Simulation summary

Within BEEF-vdW, the point defect B_i^{0} in Zr4PN2 (No. 63) (28-atom cell) is found to have an electronic DOS in a window of about ±0.4 eV centered on the Fermi energy of 0.440 states/eV per atom.
A substitutional vanadium impurity at the tantalum site in TaNb3W3Mo (No. 160) (1 in 4) was studied in PBEsol, where its electronic DOS in a window of about ±0.4 eV centered on the Fermi energy equals 0.705 states/eV per atom.
Within PBEsol, V substituting for Nb in Nb3Au (Pm-3n) (16.7% V) is found to have an electronic DOS in a window of about ±0.4 eV centered on the Fermi energy of 1.147 states/eV per atom, a spin polarisation of the electronic states near the Fermi level of 6.42 %, a cell spin magnetic moment of 1.531 μ_B and a highest spin moment of any atom of 0.873 μ_B.
The point defect Pd_Ta in bcc Ta (1 in 32) was studied in r²SCAN (remark: doubtful), where its electronic DOS in a window of about ±0.4 eV centered on the Fermi energy equals 1.164 states/eV per atom.
Within HSE06, a neutral Cu-on-Pd antisite (site 3 of 3) in CaPd6Cu6 (C2/m) (26-atom cell) is found to have an electronic DOS in a window of about ±0.4 eV centered on the Fermi energy of 0.227 states/eV per atom.
Within rVV10, In substituting for Ru in Ru2Al3 (I4/mmm) (1 in 10) is found to have an electronic DOS in a window of about ±0.4 eV centered on the Fermi energy of 0.300 states/eV per atom.
LaTa2Ir2 (No. 139) was studied in r2SCAN+rVV10+SOC, where its electronic DOS in a window of about ±0.4 eV centered on the Fermi energy equals 0.583 states/eV per atom.
The point defect Ir_Ga^{0} in Ti5IrGa2 (No. 139) (32-atom cell) was studied in PBEsol, where its electronic DOS in a window of about ±0.4 eV centered on the Fermi energy equals 0.882 states/eV per atom.
Within HSE12s, Ti9Sc2Al25 (No. 71) (middle pair) is found to have an electronic DOS in a window of about ±0.4 eV centered on the Fermi energy of 0.444 states/eV per atom.
Within PBEsol, the point defect O_i^{0} in Mg3Y3IrCuZn (No. 143) (27-atom cell) is found to have an electronic DOS in a window of about ±0.4 eV centered on the Fermi energy of 0.702 states/eV per atom.
Cl substituting for O in Ba2TiMoO6 (I4/mmm) (1 in 18) was studied in optB88-vdW, where its electronic DOS in a window of about ±0.4 eV centered on the Fermi energy equals 0.392 states/eV per atom.
As substituting for Ni (11-fold site) in Ni2Ge (P63/mmc) (1 in 24) was studied in PBEsol, where its electronic DOS in a window of about ±0.4 eV centered on the Fermi energy equals 0.534 states/eV per atom.